## dititanium nitride (No. 136), Ni diffusion via vacancies, Ti-site substitutional–vacancy pair, vacancy also on the Ti site
RPBE on r2SCAN geometries results
remark: not checked against measurements; activation energies built on it missed their lab check
E$_m$ (3D): 2.20 eV
E$_{saddle}$,max (solute hops) − E$_{min}$ (solute–vacancy pair): 1.21 eV

## gas-phase addition of HI to MoO$_2$F$_2$ to form MoO(OH)F$_2$I
transition-state theory with Eckart tunneling on CCSD(T)//ωB97X-D3(BJ) results
remark: not checked against measurements; may be far slower at low pressure; its basis overbinds saddles with such heavy atoms, so the barrier is probably too low
log10 rate constant (cm3 molecule-1 s-1, 100 °C, high-P limit): -21.8
log10 rate constant (cm3 molecule-1 s-1, 200 °C, high-P limit): -20.0
log10 rate constant (cm3 molecule-1 s-1, 300 °C, high-P limit): -18.9
log10 rate constant (cm3 molecule-1 s-1, 400 °C, high-P limit): -18.0

## reaction Rh(C2H4)2(acac)* → Rh(C2H4)(acac)* + C2H4* on Rh(111), acac: acetylacetonate
optB88-vdW//rev-vdW-DF2 results
remark: the same calculation in rev-vdW-DF2 missed its lab check; it probably has a faster way to split; DFT didn't follow the whole path
E$_a$ from the adsorbed reactant: 0.43 eV
energy of the activated complex relative to the reactant in the gas phase: -2.06 eV

## a-TiO$_2$ with an OH site density of 4.1 sites/nm², reaction MoCl5 → MoCl4* + Cl* at a full inhibitor layer of bis(dimethylamino)dimethylsilane (bound by SiMe2(NMe2)2 + H* → SiC4H12N* + C2H7N; 2.0 per nm²), 1.46 nm² surface unit cell
optB88-vdW//r2SCAN+rVV10 results
remark: not checked against measurements; one patch of a glass that a learned potential made; the adsorbed precursor is ionized, so this holds only at about one per cell
E$_{TS}$ − E$_{IS}$, with the adsorbed state as initial state (IS): 0.30 eV

## gas-phase negative ion formation via e⁻ + CHFClI → CFClI + H⁻
PBE0-D3(BJ)//ωB97X-D3(BJ) results
remark: not checked against measurements
thermochemical threshold at 0 K: 3.29 eV

## amorphous InGaZnO4, O atom (bonded to 3 In and 1 Ga; 2.99 Å from the defect) at interstitial H (charge -1; as H on metal; nearest metals Zn at 1.6 Å, Zn at 1.8 Å, Ga at 2.6 Å, Zn at 2.7 Å and In at 3.2 Å)
HSE06 on r2SCAN geometries results
remark: such values missed their lab check; a learned potential made the glass; usually not the lowest form at this charge
¹⁷O quadrupole coupling C_Q (eQV_zz/h): -2.71 MHz

## IrI* → Ir* + I* on Ir(111)
optB88-vdW//rev-vdW-DF2 results
remark: the same calculation in rev-vdW-DF2 missed its lab check
E$_a$ from the adsorbed reactant: 0.46 eV

## copper at the symmetric [$\bar{1}$11] tilt boundary Σ13 (431) of bcc molybdenum, solute concentration per unit boundary area: 0.99 nm⁻²
r2SCAN meta-GGA results
remark: this method missed its lab check
segregation energy at the most stable site, relative to the most stable site in bulk Mo (negative = bound): -0.73 eV

## the first transition state in the aqueous cleavage of the Ge-H bond of Ge(SiH3)2F-H (a cluster model of SiGe) by HF, 3 further explicit waters, etchant at 1 mol/L, associative path; at this point: Ge-F forms and H transfer
ωB97M-V/SMD//B3LYP-D4 results
WBI(Ge–H_leaving): 0.94
intrinsic atomic orbital partial charge on the central germanium atom: 0.55 e
IAO atomic charge on the departing H atom: -0.09 e
Wiberg index of the developing Ge···F bond: 0.18

## MgO (Fm-3m), in tension along [110], other stresses relaxed
r2SCAN meta-GGA results
elastic strain energy per atom under a tensile strain of 15%: 153.2 meV/atom

## gas-phase dissociation InCl2(NEtMe) → InCl(NEtMe) + Cl
B2GP-PLYP-D3(BJ)//ωB97X-D3(BJ) results
remark: not checked against measurements
energy required to break the bond at T = 0 K: 3.63 eV

## zinc(II) selenide, Ge-on-Se substitution (GeSe)
G₀W₀@r2SCAN + r2SCAN relaxation energies results
remark: may be too deep; the host's gap may be too narrow; not converged with the cell's size; not checked against measurements
(2+/1+) defect level above the top of the valence band: 0.61 eV

## gaseous AlMe2(SiH3), name: dimethyl(silyl)aluminium
ωB97M-V without VV10//ωB97X-D3(BJ) results
μ: 1.34 D

## SiOCH(CH$_2$N(CH$_3$)$_2$)(CH$_3$)* + Cl* formation from SiClOCH(CH$_2$N(CH$_3$)$_2$)(CH$_3$)* on (111)-oriented, Ni/Si-terminated NiSi
r2SCAN+rVV10//rev-vdW-DF2 results
remark: the same calculation in rev-vdW-DF2 missed its lab check
E$_a$ from the adsorbed reactant: 0.42 eV

## oxidative addition Pt(CH$_3$)$_2$(g) + CH$_4$(g) → PtH(CH$_3$)$_3$(g)
ωB97X-D3(BJ) results
remark: a species has a lower, rearranged form
Hirshfeld charge of the platinum atom in the product: 0.46 e

## monoclinic ZrO2 (P21/c), Cl on O's site next to F on O's site, in its lowest form at each charge
r2SCAN meta-GGA results
remark: not checked against measurements
relaxation volume ΔV$_{rel}$ of the +1 charge state, Fermi energy at the valence band edge: 3.7 Å3
Ω$_{rel}$ for q = +1 with E$_F$ at the conduction-band minimum: 3.8 Å3

## alpha-aluminum trifluoride, Si-on-F substitution (SiF)
G₀W₀@r2SCAN + r2SCAN relaxation energies results
remark: the host's gap may be too narrow; not converged with the cell's size; not checked against measurements
(1+/0) defect level above the top of the valence band: 9.17 eV
(0/1-) defect level above the top of the valence band: 10.40 eV
(1-/2-) defect level above the top of the valence band: 11.53 eV

## gas-phase dissociative electron attachment e⁻ + C2H3F → CH2=CF + H⁻, parent molecule: fluoroethylene
CCSD(T)//ωB97X-D3(BJ) results
remark: not checked against measurements
thermochemical threshold at 0 K: 4.06 eV

## SiO$_2$ (amorphous, 4.1 surface OH per nm²), N atom (in a molecule with no bond to the surface; bonded to 2 H and C; accepting an H bond from O) of intact adsorbed aniline, areal coverage of 0.69 per square nanometer
PBEsol ΔSCF on r2SCAN+rVV10 geometries results
remark: not checked against measurements; one small patch, and a learned potential made the glass; the surface is metastable, as it has a lower form
N 1s binding energy shift relative to N bonded to 2 H and C in gas-phase aniline: -0.03 eV

## rock-salt AlN co-doped with 8.33 at.% Ca and 8.33 at.% Ti (cation basis), 0 GPa, Al$_{40}$Ca$_4$Ti$_4$N$_{48}$ quasirandom supercell, single configuration
HSE06 on r2SCAN+rVV10 geometries results
remark: this method missed its lab check
computed bandgap (counting any defect levels): 2.46 eV

## gaseous BH2F, name: fluoroborane
ωB97X-D3(BJ) results
B Hirshfeld charge: 0.26 e
Hirshfeld partial charge on each hydrogen atom: -0.06 e
F Hirshfeld charge: -0.14 e

## gas-phase dipolar dissociation SiCl$_3$(NiPr$_2$) + e⁻ → SiCl$_3$⁻ + NiPr$_2$⁺ (rearranged) + e⁻
B2GP-PLYP-D3(BJ)//ωB97X-D3(BJ) results
remark: not checked against measurements
thermochemical threshold at 0 K: 6.33 eV

## gaseous MoCl5(NHMe2), name: pentachloro(dimethylamine)molybdenum
binary-encounter-Bethe (BEB) theory on Hartree-Fock orbitals with an ωB97M-V threshold results
remark: not checked against measurements; its ionization threshold is unsure; Hartree-Fock's electronic state may differ from DFT's
electron-impact total ionization cross section (TICS) at 70 eV: 26.4 Å²
electron-impact total ionization cross section (TICS) at 100 eV: 25.7 Å²
electron-impact total ionization cross section (TICS) at 200 eV: 20.3 Å²
electron-impact total ionization cross section (TICS) at 500 eV: 11.9 Å²
electron-impact total ionization cross section (TICS) at 1000 eV: 7.18 Å²

## short-circuited Co/wz-AlN/Co heterostructure with all layers (0001)-oriented, 8 cation planes thick, hcp Co strained to fit the film, abrupt single-domain model
PBEsol with a finer k-mesh on r2SCAN+rVV10 geometries results
remark: the same calculation in r2SCAN+rVV10 missed its lab check; an electrode reconstructed; includes any change in the interface's bonding
electron barrier change ΔΦ$_n$ upon polarization switching (away from the electrode minus toward it): -0.09 eV

## Si-O bond breaking by H$_2$O$_2$(aq), without O-O scission, in SiO$_2$ modeled as a Si(OH)$_3$-OSiH$_3$ cluster, 3 extra explicit H2O, [etchant] = 1 M, associative pathway
ωB97M-V/SMD//B3LYP-D4 results
remark: this method missed its lab check; the change with temperature is unreliable
Gibbs free energy barrier at 80 °C (largest rise from the reactants or any preceding minimum): 100.2 kJ/mol
decadic logarithm of the Eyring–Polanyi rate per bond in s⁻¹ at 80 °C with etchant at 1 mol dm⁻³: -2.0

## SiClF$_3$(ads) → SiF$_3$(ads) + Cl(ads) on Si-terminated tetragonal MoSi$_2$(112)
rev-vdW-DF2 results
remark: this method missed its lab check
E$_a$ from the adsorbed reactant: 0.58 eV
energy of the activated complex relative to the reactant in the gas phase: 0.30 eV

## gaseous TiBr4, name: titanium tetrabromide
ωB97M-V//ωB97X-D3(BJ) results
Ti 3d contribution to the orbital occupied by the extra electron at the optimized anion geometry: 73 %
Br 4p contribution to the orbital occupied by the extra electron at the optimized anion geometry: 20 %
portion of the geometry-optimised anion's extra-electron orbital falling outside the shells occupied in the free atoms: 7 %
RMS radius of the excess-electron orbital in the relaxed anion: 1.4 Å

## amorphous Si3N4 with 4.3 NH2 and 4.3 NH per nm², reaction NH2* + OctSH → C8H17S* + NH3 (OctSH = 1-octanethiol), 2.33 nm² cell
rev-vdW-DF2//r2SCAN+rVV10 results
remark: not checked against measurements; its edge-sharing tetrahedra may be unusually reactive; one patch of a glass that a learned potential made; the slab has a lower form
ΔE$_r$ for forming the adsorbed products from the non-interacting reactants: -0.92 eV
reaction energy to the fully separated products, referenced to the separated reactants: -0.42 eV
byproduct desorption energy, E$_{des}$: 0.50 eV

## otherwise hydrogen-terminated Ge(110) surface, reaction SiH3Cl(g) → SiH3* + Cl* (dissociative adsorption) at two bonded surface atoms (bare Ge and bare Ge), surface cell area 1.36 nm²
rev-vdW-DF2//r2SCAN+rVV10 results
remark: not checked against measurements
binding energy before reaction (negative if bound): -0.32 eV
reaction energy ΔE, separated reactants → product: -1.24 eV

## titanium disilicide (No. 63), Si excess of 0.2 at.%
PBEsol + dilute-defect thermodynamics results
remark: the same calculation in r2SCAN missed its lab check on diffusion in compounds; a lower path may exist
effective Arrhenius activation energy at 300 °C for vacancy-mechanism diffusion along [010] via V_Ti, vacancy formation included: 6.83 eV
effective diffusion activation energy parallel to b at 300 °C, divacancy mechanism, including formation and migration terms: 4.75 eV
Q$_{eff}$ for Ti interstitial-mediated diffusion, ∥ b, 300 °C (E$_f$ + E$_m$): 9.23 eV

## tantalum monophosphide (No. 109), free-standing 0.49 nm diameter [100] nanowire, 4 atoms per unit cell, composition Ta$_2$P$_2$, T = 300 K, transport along the wire axis
PBEsol on rescaled r2SCAN geometries results
remark: not checked against measurements; gapped, so only thermal carriers conduct and the value is very unsure
ballistic conductance G$_b$: 0.665 G₀
ballistic Landauer conductance per cross-sectional area G/A: 0.275 ×10¹⁵ S/m²
area-normalized ballistic conductance relative to bulk: 5.40
CRTA conductivity divided by the bulk value at identical τ: 1.78

## La$_2$Sn$_5$ (No. 65), r2SCAN-optimized geometry with lattice parameters a < c < b
HSE06 + Boltzmann transport with a constant mean free path results
remark: the same calculation in r2SCAN missed its lab check; so anisotropic that a polycrystal's value can lie far from the mean
Hall carrier concentration n$_H$ at 295 K (from the magnitude of the mean R$_H$): 1.41 ×10²² cm⁻³
carrier Hall mobility normalised to a mean free path of 1 nm at 295 K: 1.66 cm² V⁻¹ s⁻¹